Compound  Symmetry  Theory  Result
CeRbSe4  P4/nbm, no. 125  r2SCAN+rVV10  spin splitting between the valence band edges 0.51 eV; energy of the other spin channel's band edge above the conduction band minimum 0.12 eV
V2Si2O7  Fd-3m, no. 227  r2SCAN+U  spin splitting between the valence band edges 1.28 eV; energy of the other spin channel's band edge above the conduction band minimum 1.09 eV
Ir3Rh3Np2  Pmmm, no. 47  r²SCAN  ρλ figure of merit along the worst transport axis 13.5 ×10⁻¹⁶ Ω m²
Mn4K3F12  Im-3m, no. 229  r2SCAN+U  size of the Mn NMR quadrupolar coupling CQ 7.53 MHz; highest Mn NQR frequency 2.26 MHz; Vzz(F) 8.71 ×10²¹ V/m²; EFG asymmetry parameter η at the F site 0.10
C5H3BrO2  Pna21  r2SCAN+rVV10  effective mass of electrons 3.70 m_e
In3SCl7  P3m1, no. 156  r2SCAN+rVV10  energy spacing of the two uppermost valence bands 0.12 eV
Rb4AsCl  I41/amd, no. 141  r2SCAN+rVV10  effective mass of electrons 0.21 m_e
AuPtSc2  Fm-3m, no. 225  r²SCAN  interband ε2 at 0.5 eV 43; interband ε2 at 0.75 eV 14; interband ε2 at 1 eV 8.3; interband ε2 at 1.25 eV 5.5; interband ε2 at 1.5 eV 5.5; interband ε2 at 2 eV 4.4
Cs2RbPO4  Imm2  r²SCAN  effective mass of electrons 0.55 m_e
Au2LaGe2  I4/mmm, no. 139  r²SCAN  volume per atom 21.0 A^3/atom
Li4Fe3Cr3Sn2O16  P1  r2SCAN+U  net spin moment 0.00 μB/atom
C14H2F10N2O2  P21/c, no. 14  r2SCAN+rVV10  size of the O NMR quadrupolar coupling CQ 9.33 MHz; highest O NQR frequency 2.77 MHz; Vzz(N) -7.36 ×10²¹ V/m²; EFG asymmetry parameter η at the N site 0.58; size of the N NMR quadrupolar coupling CQ 3.64 MHz; highest N NQR frequency 3.25 MHz